Relaxed structures from a DFT study of O on Sb's site at the Al core of the 30° Shockley partial in AlSb (F-43m)

They can include metastable forms and reference structures, such as a clean host or a free molecule. Learned potentials proposed many of the starting structures, and made any amorphous part.

The defect in the perfect supercell (Al288OSb287, charge +1), relaxed in r2SCAN:
576
Lattice="22.7057 -21.4071 0 22.7057 21.4071 0 0 0 17.4789" pbc="T T T"
Sb 12.618 -11.598 -0.002
Sb 20.188 -11.598 0
Al 15.141 -10.704 -0.001
Al 22.711 -10.705 0.001
Sb 15.14 -8.027 0
Sb 22.718 -8.029 0.004
Sb 30.193 -8.041 0.042
Al 10.091 -7.135 -0.001
Al 17.663 -7.133 0.002
Al 25.241 -7.133 0.005
Sb 17.659 -4.456 0.002
Sb 25.226 -4.46 0.012
Sb 32.782 -4.381 0.041
Al 12.613 -3.563 0
Al 20.182 -3.567 0.005
Al 27.742 -3.562 0.019
Sb 20.182 -0.891 0.001
Sb 27.75 -0.892 0.012
Al 22.705 0 0.006
Al 30.276 -0.016 0.004
Sb 22.707 2.675 -0.001
Sb 30.28 2.661 0.002
Al 25.23 3.566 0.003
Al 32.801 3.561 0
Sb 32.801 6.237 -0.001
Al 27.756 7.13 -0.001
Al 35.324 7.132 -0.002
Al 32.495 -6.924 0.539
Al 36.589 -7.122 2.137
Sb 13.844 6.324 2.115
Al 11.341 10.692 2.138
Sb 18.836 13.382 2.114
Al 21.386 14.266 2.148
Al 21.447 -17.841 2.181
Sb 21.451 -15.164 2.182
Sb 29.012 -15.16 2.183
Al 16.403 -14.275 2.183
Al 23.975 -14.273 2.182
Sb 16.404 -11.597 2.184
Sb 23.979 -11.596 2.184
Sb 31.531 -11.593 2.193
Al 11.357 -10.705 2.184
Al 18.926 -10.703 2.186
Al 26.504 -10.708 2.186
Sb 11.354 -8.027 2.184
Sb 18.928 -8.026 2.188
Sb 26.47 -8.031 2.21
Al 13.879 -7.134 2.187
Al 21.452 -7.136 2.191
Sb 6.304 -4.458 2.18
Sb 13.875 -4.456 2.185
Sb 21.445 -4.46 2.192
Sb 36.578 -4.457 2.193
Sb 28.994 -4.447 2.218
Al 8.827 -3.562 2.181
Al 16.397 -3.562 2.187
Al 23.965 -3.567 2.2
Al 39.104 -3.568 2.182
Sb 1.253 -0.897 2.178
Sb 8.829 -0.882 2.179
Sb 16.396 -0.884 2.181
Sb 23.968 -0.893 2.193
Sb 31.533 -0.874 2.208
Sb 39.102 -0.895 2.182
Al 3.778 -0.002 2.18
Al 11.35 0.016 2.178
Al 18.921 0.001 2.186
Al 26.489 0 2.199
Al 34.068 -0.013 2.184
Al 41.627 -0.003 2.181
Sb 3.782 2.675 2.181
Sb 11.349 2.699 2.172
Sb 18.922 2.677 2.177
Sb 26.492 2.674 2.189
Sb 34.064 2.663 2.182
Sb 41.629 2.673 2.182
Al 6.305 3.57 2.182
Al 13.858 3.626 2.15
Al 21.446 3.566 2.183
Al 29.017 3.559 2.189
Al 36.587 3.56 2.181
Sb 21.447 6.242 2.175
Sb 29.018 6.235 2.184
Sb 36.586 6.237 2.182
Al 8.827 7.136 2.183
Al 16.389 7.144 2.158
Al 23.97 7.133 2.181
Al 31.541 7.131 2.184
Sb 16.389 9.818 2.151
Sb 23.968 9.809 2.174
Sb 31.539 9.808 2.183
Al 18.911 10.709 2.158
Al 26.492 10.698 2.18
Sb 26.484 13.376 2.177
Al 29.009 14.271 2.18
Sb 21.423 16.941 2.171
Al 23.953 17.833 2.175
Sb 34.073 -8.038 2.293
Al 28.971 -7.114 2.268
Al 31.502 -3.537 2.267
Sb 15.123 2.707 4.337
Sb 17.653 6.248 4.343
Al 12.611 7.144 4.344
Sb 12.612 9.821 4.326
Sb 20.177 9.815 4.342
Al 15.139 10.702 4.339
Sb 15.127 13.377 4.326
Sb 22.673 13.38 4.335
Al 17.651 14.27 4.343
Sb 22.706 -18.733 4.367
Al 25.229 -17.841 4.368
Sb 17.666 -15.164 4.368
Sb 25.23 -15.165 4.37
Al 20.189 -14.271 4.368
Al 27.751 -14.275 4.371
Sb 12.62 -11.597 4.369
Sb 20.191 -11.595 4.37
Sb 27.75 -11.598 4.376
Al 15.143 -10.703 4.37
Al 22.715 -10.705 4.372
Al 30.268 -10.708 4.383
Sb 15.145 -8.025 4.372
Sb 22.706 -8.029 4.383
Sb 30.263 -8.03 4.42
Al 10.088 -7.135 4.368
Al 17.67 -7.132 4.377
Al 25.222 -7.132 4.404
Sb 10.088 -4.457 4.367
Sb 17.66 -4.454 4.374
Sb 25.224 -4.459 4.39
Sb 40.362 -4.463 4.362
Sb 32.796 -4.449 4.42
Al 5.037 -3.571 4.364
Al 12.61 -3.561 4.367
Al 20.186 -3.568 4.379
Al 27.739 -3.559 4.41
Al 35.322 -3.561 4.383
Sb 5.04 -0.894 4.365
Sb 12.609 -0.882 4.363
Sb 20.184 -0.892 4.372
Sb 27.75 -0.888 4.389
Sb 35.324 -0.891 4.375
Sb 42.887 -0.894 4.366
Al -0.001 -0.002 4.366
Al 7.563 0 4.366
Al 15.128 0.023 4.356
Al 22.708 -0.002 4.38
Al 30.27 0.004 4.402
Al 37.849 0.001 4.37
Sb 7.566 2.677 4.366
Sb 22.708 2.673 4.37
Sb 30.279 2.676 4.381
Sb 37.847 2.675 4.369
Al 10.087 3.57 4.364
Al 17.655 3.572 4.356
Al 25.232 3.564 4.377
Al 32.805 3.56 4.371
Al 40.371 3.568 4.367
Sb 10.091 6.248 4.363
Sb 25.232 6.24 4.368
Sb 32.803 6.237 4.369
Al 20.178 7.138 4.352
Al 27.758 7.124 4.373
Al 35.326 7.133 4.368
Sb 27.755 9.803 4.366
Al 22.701 10.704 4.353
Al 30.276 10.7 4.367
Sb 30.27 13.378 4.367
Al 25.206 14.268 4.352
Sb 25.217 16.944 4.36
Al 20.18 17.838 4.363
Al 32.769 -7.116 4.475
Al 36.586 -7.132 6.521
Al 39.109 -3.566 6.549
Sb 16.388 -0.873 6.547
Sb 11.349 2.679 6.548
Sb 18.916 2.678 6.543
Al 13.872 3.57 6.539
Al 21.441 3.57 6.55
Sb 13.876 6.245 6.526
Sb 21.44 6.246 6.54
Al 8.828 7.131 6.55
Al 16.4 7.131 6.532
Al 23.965 7.136 6.548
Sb 16.404 9.807 6.519
Sb 23.965 9.813 6.54
Al 11.351 10.698 6.522
Al 18.926 10.702 6.531
Al 26.489 10.701 6.547
Sb 18.92 13.377 6.525
Sb 26.47 13.378 6.543
Al 21.442 14.27 6.537
Al 28.999 14.269 6.548
Sb 21.44 16.945 6.547
Al 23.964 17.837 6.549
Al 21.447 -17.839 6.553
Sb 21.448 -15.163 6.555
Sb 29.013 -15.165 6.554
Al 16.406 -14.271 6.555
Al 23.97 -14.273 6.556
Sb 16.407 -11.594 6.555
Sb 23.972 -11.596 6.56
Sb 31.537 -11.599 6.556
Al 11.356 -10.705 6.553
Al 18.931 -10.701 6.558
Al 26.492 -10.706 6.565
Sb 11.352 -8.027 6.553
Sb 18.936 -8.024 6.565
Sb 26.494 -8.03 6.584
Sb 34.069 -8.035 6.619
Al 13.876 -7.132 6.554
Al 21.463 -7.136 6.579
Al 29.008 -7.132 6.61
Sb 6.298 -4.462 6.55
Sb 13.872 -4.453 6.553
Sb 21.449 -4.46 6.568
Sb 29.014 -4.46 6.586
Sb 36.586 -4.461 6.556
Al 8.823 -3.569 6.552
Al 16.393 -3.554 6.554
Al 23.971 -3.57 6.581
Al 31.531 -3.564 6.609
Sb 1.259 -0.894 6.551
Sb 8.824 -0.892 6.551
Sb 23.971 -0.895 6.569
Sb 31.541 -0.894 6.583
Sb 39.107 -0.893 6.553
Al 3.782 -0.002 6.552
Al 11.347 0.002 6.551
Al 18.917 0.003 6.552
Al 26.494 -0.004 6.58
Al 34.064 -0.001 6.564
Al 41.63 0.001 6.552
Sb 3.783 2.674 6.553
Sb 26.494 2.671 6.565
Sb 34.065 2.673 6.559
Sb 41.63 2.676 6.553
Al 29.022 3.55 6.577
Al 6.305 3.565 6.552
Al 36.587 3.567 6.555
Sb 29.02 6.229 6.561
Sb 36.588 6.243 6.554
Al 31.541 7.129 6.555
Sb 31.538 9.806 6.552
Sb 22.707 -18.732 8.738
Al 25.23 -17.84 8.739
Sb 17.667 -15.163 8.74
Sb 25.232 -15.164 8.74
Al 20.191 -14.269 8.742
Al 27.753 -14.274 8.739
Sb 12.618 -11.599 8.739
Sb 20.193 -11.592 8.744
Sb 27.759 -11.597 8.745
Al 15.141 -10.703 8.74
Al 22.716 -10.701 8.749
Al 30.282 -10.713 8.748
Sb 15.139 -8.026 8.74
Al 10.086 -7.135 8.737
Al 17.662 -7.13 8.744
Sb 10.086 -4.457 8.738
Sb 17.655 -4.451 8.74
Sb 40.367 -4.462 8.731
Al 5.039 -3.57 8.738
Al 12.609 -3.562 8.739
Al 20.18 -3.565 8.747
Al 35.332 -3.572 8.748
Sb 5.041 -0.894 8.738
Sb 12.608 -0.884 8.739
Sb 20.179 -0.889 8.74
Sb 35.326 -0.899 8.744
Sb 42.889 -0.893 8.736
Al 0.001 -0.001 8.737
Al 7.564 -0.001 8.738
Al 15.13 0.014 8.739
Al 22.702 0.002 8.746
Al 37.848 -0.001 8.739
Sb 7.566 2.675 8.737
Sb 15.128 2.694 8.736
Sb 22.703 2.678 8.737
Sb 37.848 2.674 8.74
Al 10.088 3.568 8.734
Al 17.658 3.565 8.729
Al 25.227 3.568 8.744
Al 32.801 3.558 8.747
Al 40.371 3.568 8.74
Sb 10.092 6.244 8.732
Sb 17.661 6.239 8.718
Sb 25.228 6.244 8.735
Sb 32.801 6.235 8.741
Al 12.617 7.125 8.715
Al 20.183 7.135 8.727
Al 27.753 7.132 8.739
Al 35.324 7.131 8.741
Sb 12.631 9.795 8.684
Sb 20.188 9.811 8.717
Sb 27.751 9.809 8.734
Al 15.15 10.694 8.702
Al 22.709 10.703 8.727
Al 30.274 10.701 8.736
Sb 15.159 13.368 8.683
Sb 22.687 13.379 8.733
Sb 30.266 13.379 8.734
Al 17.672 14.271 8.714
Al 25.215 14.268 8.735
Sb 25.219 16.945 8.737
Al 20.183 17.839 8.733
Sb 22.742 -8.025 8.766
Sb 30.29 -8.037 8.783
Al 25.277 -7.139 8.794
Al 32.798 -7.136 8.81
Sb 25.243 -4.464 8.767
Sb 32.812 -4.471 8.782
Al 27.766 -3.578 8.78
Sb 27.762 -0.904 8.766
Al 30.294 -0.045 8.792
Sb 30.287 2.64 8.764
Al 21.449 -17.839 10.924
Sb 21.454 -15.162 10.926
Sb 29.018 -15.161 10.922
Al 16.402 -14.276 10.925
Al 23.979 -14.268 10.928
Sb 16.403 -11.598 10.925
Sb 23.984 -11.59 10.931
Sb 31.551 -11.591 10.928
Al 11.355 -10.705 10.923
Al 18.925 -10.703 10.927
Al 26.509 -10.698 10.934
Sb 11.35 -8.027 10.922
Sb 18.927 -8.025 10.928
Al 36.613 -7.154 10.862
Al 13.874 -7.133 10.924
Al 21.452 -7.135 10.935
Sb 6.303 -4.458 10.922
Sb 13.872 -4.456 10.924
Sb 21.445 -4.459 10.931
Sb 36.583 -4.477 10.927
Al 8.826 -3.564 10.924
Al 16.394 -3.56 10.926
Al 23.966 -3.566 10.939
Al 39.1 -3.573 10.913
Sb 1.256 -0.895 10.924
Sb 8.827 -0.885 10.924
Sb 16.392 -0.882 10.923
Sb 23.966 -0.891 10.932
Sb 39.106 -0.899 10.921
Al 3.78 -0.001 10.923
Al 11.349 0.011 10.925
Al 18.918 0.003 10.925
Al 26.488 -0.001 10.938
Al 34.061 -0.02 10.933
Al 41.628 -0.003 10.921
Sb 3.784 2.676 10.924
Sb 11.35 2.692 10.925
Sb 18.919 2.678 10.918
Sb 26.491 2.674 10.928
Sb 34.061 2.657 10.929
Sb 41.631 2.673 10.924
Al 6.307 3.57 10.921
Al 13.868 3.593 10.924
Al 21.442 3.568 10.921
Al 29.017 3.559 10.932
Al 36.584 3.556 10.927
Sb 21.445 6.244 10.914
Sb 29.016 6.236 10.924
Sb 36.585 6.234 10.925
Sb 13.867 6.279 10.924
Al 8.832 7.143 10.914
Al 16.405 7.125 10.904
Al 23.968 7.136 10.919
Al 31.538 7.132 10.924
Sb 16.422 9.795 10.875
Sb 23.966 9.812 10.915
Sb 31.537 9.808 10.921
Al 11.38 10.68 10.862
Al 18.934 10.701 10.903
Al 26.491 10.702 10.92
Sb 18.887 13.375 10.923
Sb 26.482 13.378 10.92
Al 21.42 14.268 10.922
Al 29.007 14.271 10.921
Sb 21.43 16.943 10.923
Al 23.957 17.836 10.923
Sb 34.11 -8.064 10.97
Sb 26.584 -8.025 10.981
Al 29.142 -7.147 11.028
Sb 29.041 -4.48 10.97
Al 31.589 -3.687 11.027
Sb 31.566 -0.982 10.98
Al 15.169 10.682 13.048
Sb 22.708 -18.733 13.11
Al 25.233 -17.836 13.11
Sb 17.663 -15.172 13.11
Sb 25.243 -15.159 13.112
Al 20.186 -14.275 13.11
Al 27.768 -14.264 13.111
Sb 12.617 -11.599 13.108
Sb 20.189 -11.597 13.111
Sb 27.773 -11.589 13.114
Al 15.14 -10.704 13.109
Al 22.712 -10.705 13.113
Al 30.291 -10.694 13.121
Sb 15.139 -8.027 13.109
Sb 22.721 -8.028 13.117
Al 10.089 -7.135 13.108
Al 17.662 -7.133 13.112
Al 25.246 -7.137 13.122
Sb 10.089 -4.457 13.108
Sb 17.657 -4.455 13.111
Sb 25.23 -4.462 13.123
Sb 40.339 -4.474 13.105
Al 5.042 -3.564 13.108
Al 12.611 -3.563 13.109
Al 20.181 -3.566 13.114
Al 27.748 -3.567 13.126
Al 35.316 -3.588 13.12
Sb 5.045 -0.886 13.108
Sb 12.611 -0.884 13.108
Sb 20.18 -0.89 13.11
Sb 27.754 -0.894 13.122
Sb 35.322 -0.916 13.113
Sb 42.879 -0.901 13.108
Al 7.568 0.011 13.109
Al 15.132 0.013 13.108
Al 22.702 0.001 13.114
Al 30.281 -0.018 13.12
Al 37.842 -0.02 13.11
Sb 7.572 2.692 13.108
Sb 15.132 2.694 13.105
Sb 22.705 2.676 13.107
Sb 30.281 2.659 13.114
Sb 37.844 2.658 13.111
Al 10.091 3.59 13.111
Al 17.66 3.57 13.103
Al 25.228 3.567 13.111
Al 32.8 3.56 13.111
Al 40.365 3.558 13.109
Sb 17.662 6.246 13.095
Sb 25.23 6.242 13.105
Sb 32.801 6.236 13.108
Sb 10.095 6.276 13.106
Al 20.186 7.134 13.099
Al 27.755 7.131 13.108
Al 35.323 7.132 13.108
Al 12.604 7.18 13.117
Sb 20.183 9.81 13.094
Sb 27.753 9.808 13.105
Sb 12.628 9.879 13.077
Al 22.706 10.702 13.101
Al 30.276 10.702 13.107
Sb 15.08 13.345 13.076
Sb 22.69 13.378 13.103
Sb 30.271 13.379 13.106
Al 17.617 14.266 13.116
Al 25.218 14.271 13.105
Sb 25.223 16.948 13.106
Al 20.166 17.832 13.11
Al 22.7 21.404 13.11
Sb 30.513 -8.037 13.23
Sb 32.885 -4.683 13.229
Al 33.22 -7.435 13.425
O 34.393 -8.264 14.714
Al 34.181 -10.152 15.076
Al 36.103 -7.435 15.076
Al 21.431 -17.859 15.292
Sb 21.443 -15.177 15.293
Sb 29.081 -15.085 15.291
Al 16.402 -14.275 15.293
Al 23.968 -14.278 15.293
Sb 16.403 -11.598 15.294
Sb 23.975 -11.599 15.297
Sb 31.7 -11.392 15.274
Al 11.355 -10.705 15.293
Al 18.925 -10.704 15.295
Al 26.498 -10.707 15.293
Sb 11.353 -8.028 15.293
Sb 18.927 -8.027 15.296
Sb 26.519 -8.03 15.301
Al 13.876 -7.134 15.294
Al 21.451 -7.135 15.299
Al 29.04 -7.123 15.28
Sb 36.446 -4.683 15.273
Sb 6.304 -4.458 15.291
Sb 13.874 -4.456 15.294
Sb 21.444 -4.46 15.3
Sb 29.008 -4.458 15.314
Al 39.004 -3.689 15.284
Al 8.828 -3.564 15.293
Al 16.395 -3.561 15.296
Al 23.964 -3.566 15.304
Al 31.532 -3.601 15.279
Sb 39.054 -0.984 15.29
Sb 1.268 -0.883 15.291
Sb 8.829 -0.885 15.292
Sb 16.394 -0.882 15.293
Sb 23.966 -0.892 15.3
Sb 31.546 -0.922 15.3
Al 3.794 0.021 15.292
Al 11.351 0.01 15.292
Al 18.919 0.002 15.295
Al 26.487 0 15.303
Al 34.063 -0.012 15.291
Al 41.587 -0.05 15.29
Sb 41.61 2.638 15.292
Sb 3.811 2.706 15.292
Sb 11.352 2.691 15.29
Sb 18.922 2.678 15.288
Sb 26.491 2.674 15.297
Sb 34.061 2.664 15.295
Al 6.338 3.624 15.291
Al 13.87 3.592 15.289
Al 21.445 3.568 15.292
Al 29.017 3.559 15.297
Al 36.584 3.56 15.292
Sb 21.446 6.243 15.285
Sb 29.017 6.235 15.293
Sb 36.585 6.237 15.293
Sb 13.874 6.278 15.282
Al 16.405 7.145 15.277
Al 23.97 7.134 15.29
Al 31.539 7.131 15.293
Al 8.909 7.271 15.285
Sb 16.391 9.819 15.27
Sb 23.968 9.81 15.286
Sb 31.538 9.808 15.291
Al 18.917 10.696 15.276
Al 26.492 10.701 15.29
Sb 18.892 13.372 15.281
Sb 26.483 13.378 15.289
Al 21.425 14.272 15.287
Al 29.009 14.271 15.291
Sb 21.437 16.946 15.288
Al 23.965 17.845 15.29
Sb 12.551 10.018 17.318
Sb 14.923 13.371 17.318
Al 12.578 7.273 17.398
Al 17.52 14.26 17.397
Sb 22.706 -18.736 17.475
Al 25.231 -17.838 17.474
Sb 17.663 -15.172 17.476
Sb 25.24 -15.16 17.475
Al 20.186 -14.275 17.477
Al 27.764 -14.264 17.472
Sb 27.777 -11.587 17.472
Al 30.311 -10.719 17.47
Sb 10.09 -4.457 17.477
Sb 40.326 -4.481 17.464
Al 5.043 -3.563 17.475
Al 35.347 -3.6 17.469
Sb 5.047 -0.884 17.475
Sb 12.612 -0.884 17.476
Sb 35.32 -0.921 17.471
Sb 42.874 -0.906 17.472
Al 7.569 0.015 17.474
Al 15.133 0.013 17.477
Al 37.841 -0.018 17.471
Sb 7.575 2.698 17.474
Sb 15.133 2.694 17.469
Sb 37.843 2.659 17.474
Al 10.095 3.599 17.466
Al 17.661 3.572 17.471
Al 40.365 3.558 17.475
Sb 17.66 6.248 17.463
Sb 25.232 6.241 17.475
Sb 10.097 6.29 17.465
Al 20.185 7.135 17.469
Sb 20.181 9.81 17.462
Sb 27.755 9.807 17.474
Al 15.122 10.715 17.455
Al 22.705 10.701 17.468
Al 30.277 10.701 17.476
Sb 22.69 13.377 17.467
Sb 30.273 13.378 17.475
Al 25.219 14.27 17.473
Sb 25.224 16.947 17.473
Al 20.157 17.825 17.465
Al 22.696 21.401 17.472
